crystal  space group  method  remark  volume [Å³ per atom]
monoclinic Fe3Si4  C2/m  r2SCAN  -  13.1
orthorhombic Ta2Ni3PdAu2  C222  EAM (force field)  -  14.8
monoclinic ScCr2Te4  C2/m  SevenNet-0 (machine-learned potential)  -  26.4
monoclinic MnPd10  C2/m  r2SCAN  doubtful  14.9